Computed values

Formula, Symmetry, Theory, Result
ZrAtBr2, "Ama2, #40", r2SCAN+rVV10, size of the spin moment per zirconium atom with spin-orbit interaction included 0.17 Bohr magnetons
Ni12Zn3Al, "P4/mmm, #123", DFT-r2SCAN, Ni-3d N(E_F) per eV per Ni atom 0.65; Zn-3d N(E_F) per eV per Zn atom 0.024; Al-3p N(E_F) per eV per Al atom 0.14
SrAg2Al2, "P4/nmm, #129", DFT-r2SCAN, B_0 63 GPa
Gd3YFe4O12, "Pm, #6", r2SCAN+U shifted to the HSE06 gap, "refractive index n along [010] at λ = 589 nm 2.27; n (λ = 589 nm, E at 3° to a) 2.30; refractive index (589 nm, nearly ⊥ ab plane) 2.32"
Sr3PdZn, "P21/m, #11", DFT-r2SCAN, volume 35 Å³ per atom
NaCrF6, "P-1, #2", r2SCAN+U, m_e* 12.00 mₑ
La3AlTiS7, "P63, #173", r2SCAN with spin–orbit coupling, orbital moment of La for c-axis magnetisation -0.005 Bohr magnetons; orbital moment of Ti for c-axis magnetisation -0.034 Bohr magnetons; μ_orb of La (spins ∥ [0.87 1 0]) -0.005 Bohr magnetons; μ_orb of Ti (spins ∥ [0.87 1 0]) -0.022 Bohr magnetons
La3RuC3, Cmcm, DFT-r2SCAN, La 5d orbital occupancy per atom 2.0; La 4f orbital occupancy per atom 0.2; occupied La 4f band center relative to the Fermi level -2.02 eV; Ru 4d orbital occupancy per atom 6.9; occupied Ru 4d band center relative to the Fermi level -3.63 eV; C 2p orbital occupancy per atom 3.1